Relaxed structures from a DFT study of Ta substituting for Al at the Σ9 (221)[1-10] symmetric tilt grain boundary in CsCl-type NiAl

They can include metastable forms and reference structures, such as a clean host or a free molecule. Learned potentials proposed many of the starting structures, and made any amorphous part.

A periodic cell (Al83Ni84Ta), relaxed in r2SCAN with the first 21 atoms held:
168
Lattice="6.075 6.075 0 -6.075 6.075 0 0 0 27.7289" pbc="T T T"
Al -4.05 4.291 0.31
Al 0 4.291 0.31
Al 4.05 4.291 0.31
Ni 0 2.107 1.282
Ni -4.05 6.519 1.345
Ni 0 6.519 1.345
Ni 4.05 6.519 1.345
Ni -2.025 8.182 1.282
Ni 2.025 8.182 1.282
Ni -2.025 4.365 26.165
Ni 2.025 4.366 26.165
Ni 0 10.44 26.165
Ni -4.05 5.968 26.339
Ni 0 5.968 26.339
Ni 4.05 5.968 26.339
Al -2.025 2.268 27.45
Al 2.025 2.268 27.45
Al 0 8.343 27.45
Al 0 0.327 27.491
Al -2.025 6.402 27.491
Al 2.025 6.402 27.491
Al -2.026 5.597 2.288
Al 2.025 5.597 2.288
Al 0 11.667 2.285
Al -2.027 2.745 2.738
Al 2.025 2.745 2.738
Ni -4.051 4.21 2.74
Ni -0.002 4.214 2.736
Ni 4.046 4.21 2.74
Al -0.001 8.818 2.74
Ni -0.001 1.606 3.657
Ni -2.027 7.68 3.667
Ni 2.024 7.681 3.667
Al -4.052 6.273 4.007
Al -0.001 6.276 4.008
Al 4.05 6.273 4.007
Ni -2.03 4.832 4.54
Ni 2.026 4.833 4.54
Ni -0.002 10.893 4.531
Al -0.001 3.542 5.031
Al -2.026 9.614 5.044
Al 2.023 9.614 5.044
Ni -2.027 2.186 5.432
Ni 2.023 2.186 5.432
Ni -0.002 8.256 5.446
Al -0.002 0.822 5.939
Al -2.028 6.897 5.959
Al 2.024 6.897 5.959
Ni -4.055 5.56 6.42
Ni -0.001 5.555 6.413
Ni 4.051 5.56 6.419
Al -2.03 4.208 6.921
Al 2.025 4.208 6.922
Al -0.003 10.279 6.918
Ni -0.003 2.858 7.369
Ni -2.026 8.929 7.405
Ni 2.019 8.93 7.405
Al -4.05 7.603 7.833
Al -0.003 7.585 7.845
Al 4.044 7.603 7.833
Ni -0.003 0.179 8.322
Ni -2.026 6.24 8.369
Ni 2.02 6.24 8.37
Al -4.058 4.885 8.803
Al -0.004 4.89 8.795
Al 4.05 4.885 8.803
Ni -2.041 3.578 9.319
Ni 2.034 3.578 9.319
Ni -0.004 9.624 9.308
Al -0.004 2.175 9.752
Al -2.023 8.245 9.79
Al 2.015 8.245 9.79
Ni -4.05 6.896 10.143
Ni 4.042 6.897 10.143
Ni -0.004 6.899 10.18
Al -0.004 11.698 10.733
Al -2.017 5.602 10.866
Al 2.009 5.603 10.866
Ni -0.003 4.135 11.094
Ni -4.079 4.15 11.158
Ni 4.073 4.15 11.158
Al -2.043 2.821 11.654
Al 2.034 2.821 11.654
Al -0.004 8.977 11.712
Ni -0.005 1.734 12.289
Ni -1.983 7.785 12.28
Ni 1.974 7.785 12.281
Ni -4.009 6.243 12.434
Ni 3.999 6.244 12.433
Ni -0.005 6.177 12.48
Ta -0.006 11.693 13.506
Al -0.005 3.823 13.573
Al -2.03 5.752 13.639
Al 2.021 5.752 13.639
Al -2.132 9.791 13.639
Al 2.122 9.792 13.639
Al -4.172 7.83 14.201
Al -0.005 7.818 14.191
Al 4.161 7.829 14.201
Ni -1.997 3.948 15.155
Ni 1.988 3.948 15.155
Ni -4.031 5.578 15.238
Ni -0.004 5.615 15.224
Ni 4.022 5.577 15.241
Ni -0.004 9.973 15.156
Al -0.004 0.503 16.1
Al -2.02 6.565 16.163
Al 2.012 6.567 16.163
Al -0.004 3.323 16.645
Ni -4.04 7.933 16.618
Ni -0.003 7.913 16.634
Ni 4.034 7.933 16.618
Al -2.028 9.39 16.648
Al 2.02 9.391 16.649
Ni -2.043 4.483 17.524
Ni 2.037 4.484 17.523
Ni -0.003 10.573 17.506
Al -4.057 5.887 17.884
Al -0.004 5.873 17.888
Al 4.049 5.887 17.884
Ni -0.004 1.253 18.378
Ni -2.031 7.335 18.416
Ni 2.023 7.335 18.416
Al -2.024 2.551 18.914
Al 2.017 2.551 18.913
Al -0.004 8.637 18.905
Ni -0.002 3.905 19.303
Ni -2.029 9.982 19.312
Ni 2.024 9.982 19.312
Al -2.026 5.265 19.827
Al 2.02 5.265 19.826
Al -0.003 11.345 19.819
Ni -4.05 6.603 20.283
Ni -0.002 6.61 20.283
Ni 4.044 6.602 20.283
Al -0.003 1.884 20.775
Al -2.03 7.964 20.787
Al 2.024 7.964 20.787
Ni -2.026 3.241 21.277
Ni 2.02 3.24 21.276
Ni -0.003 9.318 21.263
Al -4.053 4.578 21.711
Al -0.003 4.578 21.708
Al 4.047 4.578 21.711
Ni -2.029 5.936 22.234
Ni 2.021 5.936 22.234
Ni -0.004 12.012 22.229
Al -4.053 7.286 22.66
Al -0.003 7.289 22.66
Al 4.048 7.286 22.659
Ni -0.003 2.529 23.171
Ni -2.028 8.605 23.174
Ni 2.023 8.605 23.174
Al -2.026 3.947 23.649
Al 2.022 3.947 23.648
Al -0.002 10.022 23.645
Ni -4.053 5.301 24.029
Ni -0.003 5.302 24.026
Ni 4.047 5.301 24.028
Al -0.002 0.491 24.746
Al -2.026 6.566 24.748
Al 2.023 6.566 24.748
Ni -4.054 8.035 24.963
Ni -0.003 8.036 24.963
Ni 4.048 8.034 24.963
Al -0.001 3.268 25.513
Al -2.026 9.343 25.514
Al 2.024 9.342 25.514

A slab (Al83Ni84Ta), relaxed in r2SCAN with the first 21 atoms held:
168
Lattice="6.075 6.075 0 -6.075 6.075 0 0 0 39.63" pbc="T T F"
Ni -2.024 4.349 16.581
Ni 2.026 4.349 16.581
Ni 0.001 10.424 16.581
Ni -4.049 5.957 16.733
Ni 0.001 5.957 16.733
Ni 4.051 5.957 16.733
Al -2.024 2.251 17.849
Al 2.026 2.251 17.849
Al 0.001 8.326 17.849
Al 0.001 0.313 17.891
Al -2.024 6.388 17.891
Al 2.026 6.388 17.891
Al -4.049 4.27 18.435
Al 0.001 4.27 18.435
Al 4.051 4.27 18.435
Ni 0.001 2.087 19.417
Ni -2.024 8.162 19.417
Ni 2.026 8.162 19.417
Ni -4.049 6.499 19.472
Ni 0.001 6.499 19.472
Ni 4.051 6.499 19.472
Al 0.003 0.61 6.496
Al -2.022 6.685 6.496
Al 2.028 6.685 6.496
Ni -4.046 8.02 7.014
Ni 0.004 8.02 7.014
Ni 4.054 8.02 7.014
Al 0.003 3.304 7.236
Al -2.022 9.379 7.236
Al 2.028 9.379 7.236
Ni -2.022 4.577 7.86
Ni 2.028 4.577 7.86
Ni 0.003 10.652 7.86
Al -4.048 5.935 8.208
Al 0.002 5.935 8.208
Al 4.052 5.935 8.208
Ni 0.002 1.225 8.837
Ni -2.023 7.299 8.837
Ni 2.027 7.299 8.837
Al -2.024 2.574 9.283
Al 2.026 2.574 9.283
Al 0.001 8.649 9.283
Ni 0.002 3.94 9.694
Ni -2.023 10.015 9.694
Ni 2.027 10.015 9.694
Al -2.024 5.277 10.21
Al 2.026 5.277 10.21
Al 0.001 11.352 10.21
Ni -4.048 6.618 10.672
Ni 0.002 6.618 10.672
Ni 4.052 6.618 10.672
Al 0.001 1.907 11.177
Al -2.024 7.981 11.177
Al 2.026 7.981 11.177
Ni -2.024 3.257 11.645
Ni 2.026 3.257 11.645
Ni 0.001 9.332 11.645
Al -4.049 4.591 12.102
Al 0.001 4.59 12.102
Al 4.051 4.59 12.102
Ni -2.025 5.953 12.623
Ni 2.025 5.953 12.623
Ni 0 12.028 12.623
Al -4.049 7.306 13.047
Al 0.001 7.306 13.047
Al 4.051 7.306 13.047
Ni 0 2.539 13.568
Ni -2.025 8.614 13.568
Ni 2.025 8.614 13.568
Al -2.025 3.953 14.038
Al 2.025 3.953 14.038
Al 0 10.028 14.038
Ni -4.051 5.316 14.409
Ni -0.001 5.316 14.409
Ni 4.049 5.316 14.409
Al 0 0.491 15.147
Al -2.025 6.566 15.147
Al 2.025 6.566 15.147
Ni -4.051 8.033 15.359
Ni -0.001 8.033 15.359
Ni 4.049 8.033 15.359
Al 0.001 3.279 15.898
Al -2.024 9.354 15.898
Al 2.026 9.354 15.898
Al -2.025 5.571 20.414
Al 2.026 5.574 20.411
Al 0.002 11.646 20.414
Al -2.024 2.722 20.875
Al 2.025 2.721 20.874
Ni -4.051 4.189 20.87
Ni 0 4.19 20.867
Ni 4.049 4.19 20.867
Al -0.001 8.797 20.874
Ni 0.003 1.577 21.798
Ni -2.027 7.652 21.798
Ni 2.025 7.656 21.798
Al -4.049 6.248 22.141
Al 0 6.251 22.134
Al 4.051 6.251 22.134
Ni -2.026 4.801 22.666
Ni 2.025 4.803 22.658
Ni 0.001 10.876 22.666
Al 0 3.513 23.167
Al -2.025 9.588 23.167
Al 2.025 9.588 23.176
Ni -2.022 2.154 23.576
Ni 2.024 2.155 23.578
Ni -0.004 8.229 23.576
Al 0.003 0.792 24.094
Al -2.029 6.867 24.094
Al 2.025 6.87 24.089
Ni -0.004 5.538 24.532
Ni 4.053 5.537 24.532
Ni -4.051 5.532 24.552
Al -2.027 4.178 25.048
Al 2.024 4.186 25.034
Al 0 10.253 25.048
Ni 0.006 2.827 25.523
Ni -2.034 8.901 25.522
Ni 2.024 8.892 25.537
Al -4.051 7.563 25.989
Al -0.008 7.563 25.98
Al 4.056 7.562 25.98
Ni 0.009 0.125 26.509
Ni -2.035 6.2 26.51
Ni 2.024 6.21 26.494
Al -4.052 4.852 26.928
Al -0.007 4.862 26.908
Al 4.054 4.862 26.908
Ni -2.024 3.547 27.437
Ni 2.024 3.578 27.408
Ni -0.004 9.622 27.437
Al 0.003 2.126 27.897
Al -2.031 8.202 27.897
Al 2.024 8.196 27.906
Ni -4.051 6.822 28.318
Ni -0.011 6.826 28.3
Ni 4.059 6.826 28.301
Al -2.032 5.577 29.109
Al 2.024 5.592 29.068
Al 0.006 11.652 29.11
Ni -0.001 4.142 29.213
Ni 4.051 4.141 29.213
Ni -4.05 4.11 29.26
Al 2.024 2.828 29.702
Al -2.007 2.789 29.76
Al -0.02 8.864 29.76
Ni 0.032 1.728 30.392
Ni -2.059 7.802 30.391
Ni 2.025 7.816 30.402
Ni -0.006 6.218 30.626
Ni 4.056 6.217 30.626
Ni -4.05 6.173 30.652
Al 0 3.82 31.661
Al -2.025 9.894 31.661
Ta 2.025 9.943 31.807
Al -2.016 6.043 32.015
Al 2.025 6.015 31.956
Al -0.009 12.118 32.016
Al -4.051 7.974 32.24
Al 0.012 7.893 32.334
Al 4.037 7.893 32.334
Ni -2.018 4.009 33.148
Ni 2.025 4.047 33.137
Ni 0.015 5.593 33.15
Ni 4.035 5.592 33.149
Ni -0.008 10.083 33.149
Ni -4.049 5.748 33.272

A slab (Al83Ni84Ta), relaxed in r2SCAN with the first 21 atoms held:
168
Lattice="6.075 6.075 0 -6.075 6.075 0 0 0 39.63" pbc="T T F"
Ni -2.024 4.349 16.581
Ni 2.026 4.349 16.581
Ni 0.001 10.424 16.581
Ni -4.049 5.957 16.733
Ni 0.001 5.957 16.733
Ni 4.051 5.957 16.733
Al -2.024 2.251 17.849
Al 2.026 2.251 17.849
Al 0.001 8.326 17.849
Al 0.001 0.313 17.891
Al -2.024 6.388 17.891
Al 2.026 6.388 17.891
Al -4.049 4.27 18.435
Al 0.001 4.27 18.435
Al 4.051 4.27 18.435
Ni 0.001 2.087 19.417
Ni -2.024 8.162 19.417
Ni 2.026 8.162 19.417
Ni -4.049 6.499 19.472
Ni 0.001 6.499 19.472
Ni 4.051 6.499 19.472
Al 0.002 0.609 6.497
Al -2.023 6.684 6.497
Al 2.027 6.684 6.497
Ni -4.047 8.02 7.014
Ni 0.003 8.02 7.014
Ni 4.053 8.02 7.014
Al 0.002 3.303 7.236
Al -2.023 9.378 7.236
Al 2.027 9.378 7.236
Ni -2.023 4.576 7.86
Ni 2.027 4.576 7.86
Ni 0.002 10.651 7.86
Al -4.049 5.935 8.209
Al 0.001 5.935 8.209
Al 4.051 5.935 8.209
Ni 0.002 1.224 8.837
Ni -2.023 7.299 8.837
Ni 2.027 7.299 8.837
Al -2.024 2.573 9.284
Al 2.026 2.573 9.283
Al 0.001 8.648 9.283
Ni 0.001 3.939 9.694
Ni -2.024 10.014 9.694
Ni 2.026 10.014 9.694
Al -2.024 5.276 10.211
Al 2.026 5.276 10.211
Al 0.001 11.351 10.211
Ni -4.049 6.617 10.672
Ni 0.001 6.617 10.672
Ni 4.051 6.617 10.672
Al 0.001 1.906 11.177
Al -2.024 7.981 11.177
Al 2.026 7.981 11.177
Ni -2.024 3.257 11.645
Ni 2.025 3.257 11.645
Ni 0 9.332 11.645
Al -4.049 4.59 12.103
Al 0 4.59 12.102
Al 4.05 4.59 12.103
Ni -2.025 5.953 12.623
Ni 2.024 5.953 12.624
Ni 0 12.028 12.624
Al -4.05 7.306 13.047
Al 0 7.306 13.047
Al 4.05 7.306 13.047
Ni 0 2.539 13.568
Ni -2.025 8.614 13.568
Ni 2.025 8.614 13.568
Al -2.025 3.952 14.038
Al 2.025 3.952 14.038
Al 0 10.027 14.038
Ni -4.051 5.315 14.409
Ni -0.001 5.315 14.409
Ni 4.049 5.315 14.409
Al 0 0.491 15.147
Al -2.025 6.566 15.147
Al 2.025 6.566 15.147
Ni -4.051 8.033 15.359
Ni -0.001 8.033 15.359
Ni 4.049 8.033 15.359
Al 0.001 3.279 15.898
Al -2.024 9.353 15.898
Al 2.026 9.353 15.898
Al -2.025 5.574 20.411
Al 2.027 5.574 20.411
Al 0.001 11.649 20.417
Al -2.025 2.722 20.873
Al 2.025 2.721 20.874
Ni -4.052 4.191 20.868
Ni -0.001 4.19 20.865
Ni 4.051 4.19 20.868
Al 0 8.797 20.873
Ni -0.001 1.58 21.803
Ni -2.025 7.655 21.797
Ni 2.024 7.655 21.797
Al -4.051 6.251 22.138
Al 0 6.253 22.133
Al 4.05 6.25 22.138
Ni -2.026 4.803 22.657
Ni 2.025 4.803 22.657
Ni 0 10.881 22.676
Al 0 3.52 23.165
Al -2.025 9.59 23.169
Al 2.023 9.59 23.168
Ni -2.02 2.158 23.573
Ni 2.018 2.158 23.574
Ni -0.001 8.229 23.578
Al -0.002 0.796 24.099
Al -2.032 6.869 24.086
Al 2.029 6.869 24.086
Ni -4.059 5.532 24.546
Ni -0.002 5.542 24.534
Ni 4.055 5.532 24.546
Al -2.028 4.186 25.035
Al 2.024 4.186 25.035
Al -0.002 10.244 25.069
Ni -0.003 2.844 25.525
Ni -2.04 8.894 25.514
Ni 2.035 8.894 25.512
Al -4.06 7.563 25.987
Al -0.003 7.573 25.983
Al 4.053 7.562 25.987
Ni -0.003 0.125 26.513
Ni -2.041 6.209 26.489
Ni 2.035 6.208 26.489
Al -4.063 4.853 26.924
Al -0.003 4.89 26.919
Al 4.055 4.853 26.924
Ni -2.013 3.57 27.407
Ni 2.006 3.569 27.408
Ni -0.004 9.604 27.523
Al -0.004 2.137 27.876
Al -2.029 8.199 27.887
Al 2.022 8.2 27.886
Ni -4.059 6.837 28.335
Ni 4.052 6.838 28.336
Ni -0.003 6.89 28.324
Al -2.02 5.583 29.043
Al 2.013 5.582 29.045
Al -0.003 11.654 29.046
Ni -4.012 4.087 29.218
Ni 4.006 4.087 29.218
Ni -0.003 4.154 29.235
Al -1.976 2.821 29.713
Al 1.968 2.819 29.714
Ta -0.004 8.95 30.087
Ni -0.005 1.687 30.345
Ni -2.171 7.699 30.326
Ni 2.165 7.699 30.326
Ni -0.002 6.314 30.635
Ni -4.149 6.063 30.669
Ni 4.141 6.062 30.67
Al -0.003 3.724 31.675
Al -2.237 9.797 31.676
Al 2.23 9.796 31.675
Al -1.998 5.918 31.926
Al 1.991 5.922 31.931
Al -0.002 0.2 32.225
Al -3.977 7.852 32.292
Al 3.974 7.853 32.29
Ni -0.003 10.05 32.417
Al -0.008 7.759 32.6
Ni -1.957 3.96 33.147
Ni 1.95 3.961 33.146
Ni -4.006 5.55 33.12
Ni 4.001 5.551 33.12
Ni -0.004 5.501 33.181

A slab (Al83Ni84Ta), relaxed in r2SCAN with the first 21 atoms held:
168
Lattice="6.075 6.075 0 -6.075 6.075 0 0 0 39.63" pbc="T T F"
Ni -2.024 4.349 16.581
Ni 2.026 4.349 16.581
Ni 0.001 10.424 16.581
Ni -4.049 5.957 16.733
Ni 0.001 5.957 16.733
Ni 4.051 5.957 16.733
Al -2.024 2.251 17.849
Al 2.026 2.251 17.849
Al 0.001 8.326 17.849
Al 0.001 0.313 17.891
Al -2.024 6.388 17.891
Al 2.026 6.388 17.891
Al -4.049 4.27 18.435
Al 0.001 4.27 18.435
Al 4.051 4.27 18.435
Ni 0.001 2.087 19.417
Ni -2.024 8.162 19.417
Ni 2.026 8.162 19.417
Ni -4.049 6.499 19.472
Ni 0.001 6.499 19.472
Ni 4.051 6.499 19.472
Al -0.063 0.645 6.431
Al -1.961 6.72 6.43
Al 2.025 6.682 6.476
Ni -4.049 8.056 6.918
Ni 0.006 8.006 7.011
Ni 4.045 8.006 7.009
Al 0.006 3.3 7.23
Al 2.025 9.339 7.23
Al -2.031 9.375 7.229
Ni -2.018 4.567 7.839
Ni 2.026 4.587 7.824
Ni -0.007 10.643 7.84
Ta -4.049 5.947 8.111
Al 0.007 5.938 8.219
Al 4.042 5.939 8.22
Ni -0.021 1.246 8.831
Ni -2.004 7.323 8.831
Ni 2.025 7.289 8.833
Al -2.038 2.584 9.288
Al 2.024 2.595 9.251
Al 0.012 8.66 9.289
Ni -0.009 3.947 9.687
Ni -2.016 10.022 9.688
Ni 2.025 10.008 9.711
Al -2.02 5.279 10.212
Al 2.024 5.267 10.205
Al -0.005 11.354 10.213
Ni -4.05 6.625 10.619
Ni 0.01 6.624 10.683
Ni 4.04 6.624 10.682
Al 0.002 1.91 11.173
Al -2.027 7.985 11.173
Al 2.025 7.975 11.184
Ni 2.025 3.254 11.644
Ni -2.027 3.251 11.662
Ni 0.002 9.326 11.662
Al -4.05 4.603 12.103
Al 0.001 4.589 12.099
Al 4.049 4.589 12.1
Ni -2.02 5.953 12.626
Ni 2.025 5.952 12.621
Ni -0.007 12.028 12.626
Al -4.05 7.304 13.038
Al 0 7.304 13.054
Al 4.05 7.304 13.054
Ni 0 2.539 13.57
Ni -2.025 8.613 13.57
Ni 2.025 8.62 13.571
Al -2.022 3.958 14.043
Al 2.025 3.952 14.035
Al -0.003 10.033 14.043
Ni -4.051 5.32 14.409
Ni 0.005 5.317 14.409
Ni 4.043 5.317 14.409
Al -0.002 0.491 15.148
Al -2.023 6.567 15.148
Al 2.025 6.567 15.15
Ni -4.051 8.031 15.351
Ni 0.001 8.037 15.36
Ni 4.048 8.037 15.36
Al 0.002 3.28 15.899
Al -2.026 9.355 15.899
Al 2.026 9.357 15.9
Al -2.024 5.571 20.412
Al 2.026 5.57 20.412
Al 0.001 11.645 20.412
Al -2.025 2.721 20.875
Al 2.025 2.72 20.875
Ni -4.051 4.188 20.868
Ni -0.001 4.188 20.867
Ni 4.049 4.188 20.867
Al 0 8.795 20.874
Ni -0.001 1.576 21.797
Ni -2.025 7.652 21.797
Ni 2.025 7.65 21.797
Al -4.05 6.248 22.136
Al 0 6.248 22.136
Al 4.05 6.248 22.136
Ni -2.025 4.799 22.663
Ni 2.025 4.799 22.662
Ni 0 10.873 22.663
Al 0 3.511 23.168
Al -2.025 9.586 23.169
Al 2.025 9.586 23.168
Ni -2.026 2.153 23.574
Ni 2.024 2.153 23.573
Ni -0.001 8.228 23.574
Al 0 0.791 24.091
Al -2.026 6.866 24.091
Al 2.024 6.866 24.091
Ni -4.051 5.532 24.539
Ni -0.001 5.532 24.539
Ni 4.049 5.532 24.539
Al -2.026 4.179 25.045
Al 2.024 4.179 25.045
Al -0.001 10.254 25.045
Ni -0.001 2.825 25.524
Ni -2.026 8.9 25.524
Ni 2.024 8.9 25.524
Al -4.051 7.561 25.978
Al -0.001 7.561 25.978
Al 4.049 7.561 25.978
Ni -0.001 0.128 26.5
Ni -2.026 6.203 26.5
Ni 2.024 6.203 26.5
Al -4.052 4.858 26.92
Al -0.002 4.858 26.92
Al 4.048 4.858 26.92
Ni -2.026 3.551 27.433
Ni 2.023 3.551 27.433
Ni -0.002 9.626 27.433
Al -0.002 2.125 27.891
Al -2.027 8.2 27.891
Al 2.023 8.2 27.891
Ni -4.052 6.83 28.305
Ni -0.002 6.831 28.305
Ni 4.048 6.831 28.306
Al -2.026 5.581 29.07
Al 2.023 5.581 29.07
Al -0.002 11.656 29.07
Ni -4.05 4.12 29.229
Ni 0 4.12 29.229
Ni 4.05 4.12 29.229
Al -2.026 2.8 29.748
Al 2.024 2.8 29.748
Al -0.001 8.875 29.748
Ni -0.001 1.713 30.375
Ni -2.026 7.788 30.375
Ni 2.024 7.788 30.375
Ni -4.05 6.19 30.625
Ni 0 6.19 30.625
Ni 4.05 6.19 30.625
Al -0.001 3.777 31.686
Al -2.026 9.851 31.686
Al 2.024 9.851 31.686
Al -2.025 5.981 31.946
Al 2.025 5.981 31.946
Al 0 12.056 31.946
Al -4.051 7.886 32.303
Al -0.001 7.886 32.303
Al 4.049 7.886 32.303
Ni -2.026 4.005 33.122
Ni 2.024 4.005 33.122
Ni -4.05 5.578 33.136
Ni 0 5.578 33.136
Ni 4.05 5.578 33.136
Ni -0.001 10.079 33.122

A slab (Al83Ni84Ta), relaxed in r2SCAN with the first 21 atoms held:
168
Lattice="6.075 6.075 0 -6.075 6.075 0 0 0 39.63" pbc="T T F"
Ni -2.024 4.349 16.581
Ni 2.026 4.349 16.581
Ni 0.001 10.424 16.581
Ni -4.049 5.957 16.733
Ni 0.001 5.957 16.733
Ni 4.051 5.957 16.733
Al -2.024 2.251 17.849
Al 2.026 2.251 17.849
Al 0.001 8.326 17.849
Al 0.001 0.313 17.891
Al -2.024 6.388 17.891
Al 2.026 6.388 17.891
Al -4.049 4.27 18.435
Al 0.001 4.27 18.435
Al 4.051 4.27 18.435
Ni 0.001 2.087 19.417
Ni -2.024 8.162 19.417
Ni 2.026 8.162 19.417
Ni -4.049 6.499 19.472
Ni 0.001 6.499 19.472
Ni 4.051 6.499 19.472
Al 0.002 0.609 6.497
Al -2.023 6.684 6.497
Al 2.027 6.684 6.497
Ni -4.047 8.019 7.013
Ni 0.003 8.02 7.013
Ni 4.053 8.02 7.013
Al 0.002 3.303 7.236
Al -2.023 9.378 7.236
Al 2.027 9.378 7.236
Ni -2.023 4.576 7.86
Ni 2.027 4.576 7.86
Ni 0.002 10.651 7.86
Al -4.049 5.935 8.209
Al 0.001 5.935 8.209
Al 4.051 5.935 8.209
Ni 0.001 1.224 8.837
Ni -2.024 7.299 8.838
Ni 2.026 7.299 8.838
Al -2.025 2.573 9.283
Al 2.025 2.573 9.283
Al 0 8.648 9.283
Ni 0.001 3.939 9.694
Ni -2.024 10.014 9.694
Ni 2.026 10.014 9.694
Al -2.025 5.276 10.211
Al 2.025 5.276 10.211
Al 0 11.351 10.211
Ni -4.049 6.617 10.672
Ni 0.001 6.617 10.672
Ni 4.051 6.617 10.672
Al 0 1.906 11.177
Al -2.025 7.981 11.177
Al 2.025 7.981 11.177
Ni -2.025 3.257 11.645
Ni 2.025 3.257 11.645
Ni 0 9.331 11.645
Al -4.05 4.59 12.102
Al 0 4.59 12.103
Al 4.05 4.59 12.102
Ni -2.026 5.953 12.623
Ni 2.024 5.953 12.623
Ni -0.001 12.028 12.624
Al -4.05 7.306 13.047
Al 0 7.306 13.047
Al 4.05 7.306 13.047
Ni 0 2.539 13.568
Ni -2.025 8.614 13.568
Ni 2.025 8.614 13.568
Al -2.025 3.952 14.038
Al 2.025 3.952 14.038
Al 0 10.027 14.038
Ni -4.051 5.315 14.409
Ni -0.001 5.315 14.409
Ni 4.049 5.315 14.409
Al 0 0.491 15.147
Al -2.025 6.566 15.147
Al 2.025 6.566 15.147
Ni -4.051 8.033 15.359
Ni -0.001 8.033 15.359
Ni 4.049 8.033 15.359
Al 0.001 3.278 15.898
Al -2.024 9.353 15.898
Al 2.026 9.353 15.898
Al -2.024 5.576 20.417
Al 2.025 5.577 20.417
Al 0.001 11.649 20.41
Al -2.027 2.724 20.87
Al 2.027 2.724 20.871
Ni -4.05 4.191 20.867
Ni -0.001 4.193 20.867
Ni 4.048 4.191 20.867
Al 0 8.795 20.872
Ni -0.001 1.588 21.791
Ni -2.026 7.656 21.802
Ni 2.025 7.656 21.802
Al -4.051 6.253 22.136
Al 0 6.251 22.141
Al 4.051 6.253 22.136
Ni -0.001 10.868 22.648
Ni -2.031 4.809 22.673
Ni 2.03 4.81 22.673
Al 0 3.52 23.163
Al -2.025 9.592 23.169
Al 2.024 9.592 23.17
Ni -2.03 2.162 23.57
Ni 2.028 2.163 23.57
Ni -0.001 8.228 23.574
Al -0.001 0.797 24.064
Al -2.024 6.868 24.099
Al 2.022 6.868 24.099
Ni -4.051 5.535 24.545
Ni -0.002 5.522 24.548
Ni 4.048 5.535 24.545
Al -0.002 10.255 25.03
Al -2.028 4.183 25.065
Al 2.025 4.183 25.065
Ni -0.002 2.828 25.496
Ni -2.022 8.906 25.523
Ni 2.019 8.906 25.523
Al -0.002 7.549 25.979
Al -4.045 7.574 25.97
Al 4.04 7.574 25.971
Ni -0.002 0.146 26.427
Ni -2.024 6.209 26.524
Ni 2.019 6.209 26.525
Al -4.048 4.856 26.941
Al -0.003 4.865 26.938
Al 4.042 4.856 26.94
Ni -0.003 9.605 27.39
Ni 2.032 3.55 27.476
Ni -2.037 3.55 27.475
Al -0.003 2.132 27.864
Al -2.022 8.234 27.892
Al 2.016 8.234 27.893
Ni -4.033 6.86 28.292
Ni -0.003 6.882 28.345
Ni 4.027 6.859 28.292
Al -0.003 11.669 28.808
Al -2.009 5.545 29.065
Al 2.003 5.545 29.065
Ni -0.001 4.071 29.222
Ni -4.073 4.137 29.34
Ni 4.07 4.136 29.34
Al -2.054 2.743 29.813
Al 2.049 2.742 29.814
Al -0.002 8.984 29.756
Ni -0.003 1.614 30.34
Ni -1.897 7.719 30.3
Ni 1.893 7.718 30.301
Ni -0.002 6.099 30.64
Ni -3.973 6.263 30.592
Ni 3.969 6.262 30.592
Ta -0.001 11.429 31.525
Al -0.003 3.795 31.609
Al -2.211 9.57 31.824
Al 2.207 9.57 31.823
Al -2.084 6.014 32.028
Al 2.08 6.014 32.029
Al -0.002 7.837 32.244
Al -1.589 1.658 32.408
Al 1.582 1.658 32.408
Ni -1.902 3.914 33.085
Ni 1.897 3.914 33.085
Ni -4.155 5.441 33.093
Ni 4.152 5.44 33.092
Ni -0.002 5.577 33.119
Ni -0.001 9.923 33.304
